Calculated properties

1. CoNiSi2 [P2_1/m], (1,1) superlattice: r2SCAN volumetric mass density 6.173 g/cm³, mean distance to the closest neighbouring atom 2.256 angstrom, lattice parameter a 5.154 angstrom, b 3.141 angstrom, lattice constant c 5.776 angstrom, conventional-cell β 90.32 degrees
2. CaIrO3 [Cmcm]: LDA (remark: doubtful: it includes the strain energy of another functional's geometry) E_form -2.1 eV/atom
3. DyCo2BC [I4mm]: HSE12 calculated band gap Eg 0.0 eV
4. ZrTiPt2Si4 [C2/m], (2,2) superlattice: r2SCAN calculated band gap Eg 0.0 eV
5. Bi4TeSeS [R3m], (1,1) superlattice: GFN1-xTB (tight binding) cell volume per atom 28 A^3/atom
6. HgIn2S4 [I-4]: PBEsol lattice parameter a 5.647 angstrom, lattice constant c 11.09 angstrom, volumetric mass density 5.247 g/cm³, mean distance to the closest neighbouring atom 2.486 angstrom, average distance from In to its 4 nearest neighbors 2.477 angstrom [observed: HgIn2S4 (spinel, Fd-3m): density = 5.79 g/cm³]
7. WRh2Co [Ama2]: r2SCAN net magnetization 0.3 μ_B/atom
8. CuInSeS [Pmm2], (3,3) superlattice: PET-MAD-S 1.6 (machine-learned potential) cell volume per atom 23 A^3/atom
9. Au2NiGa [I4/mmm]: PBEsol+SOC DOS near EF (about ±0.4 eV) 0.520 states/eV per atom
10. PdPtTe2 [P-6m2], (4,4) superlattice: r2SCAN volumetric mass density 10.59 g/cm³, mean distance to the closest neighbouring atom 2.806 angstrom, lattice parameter a 4.204 angstrom, lattice constant c 22.82 angstrom, average distance from Pt to its 8 nearest neighbors 2.819 angstrom, average distance from Pd to its 8 nearest neighbors 2.830 angstrom
11. Cd2SiGeN4 [I-4], (3,3) superlattice: PBEsol hole effective mass (harmonic mean over directions) 1.024 mₑ
12. LiYbAg2Sb2 [P-3m1]: PET-OMat-S (machine-learned potential) arithmetic mean of the Voigt and Reuss shear moduli 18.44 GPa, VRH-averaged elastic modulus E 50.35 GPa, C11 114.2 GPa, C12 45.24 GPa, C13 40.05 GPa, C33 86.63 GPa
13. Ba2ZrTiO6 [P4/mmm], (1,1) superlattice: PBEsol cell volume per atom 14 A^3/atom
14. CsScTe2 [R-3m]: r²SCAN+D3(BJ) hole effective mass (harmonic mean over directions) 0.319 mₑ
15. BaSr3In4As4 [I4mm]: r2SCAN DOS near EF (about ±0.4 eV) 0.286 states/eV per atom
16. hcp Ru [P6_3/mmc]: LAK DOS near EF (about ±0.4 eV) 0.793 states/eV per atom
17. 2H-NbS2: PBEsol+DMFT largest local d moment surviving at long times in the paramagnet 0.262 Bohr magnetons, max. d-shell μ_inst 1.690 Bohr magnetons, m*/m_band 1.178
18. Be8CoIrAl2 [P-4m2], (1,1) superlattice: RPA@r²SCAN E_form -0.5 eV/atom
19. Ta3Al [Cmcm]: SCAN+rVV10 DOS near EF (about ±0.4 eV) 0.587 states/eV per atom
20. SnPbTe2 [P-3m1], (3,3) superlattice: r2SCAN volumetric mass density 7.046 g/cm³, mean distance to the closest neighbouring atom 3.242 angstrom, lattice parameter a 4.474 angstrom, lattice constant c 23.70 angstrom, average distance from Pb to its 6 nearest neighbors 3.278 angstrom, average distance from Sn to its 6 nearest neighbors 3.226 angstrom
21. AlNbO4 [Fd-3m]: BLYP hole effective mass (harmonic mean over directions) 1.732 mₑ
22. ZrTiIr4Cu2 [P4/mmm], (1,1) superlattice: r2SCAN cell volume per atom 14 A^3/atom
23. Nb2Fe [I4/mmm]: SevenNet-0 (machine-learned potential) (remark: doubtful: it relaxed to a cell whose proportions differ from the given one's by over 8%) cell volume per atom 16 A^3/atom
24. SmBiO2Br2 [P4mm], (1,1) superlattice: rev-vdW-DF2 net magnetization 0.8 μ_B/atom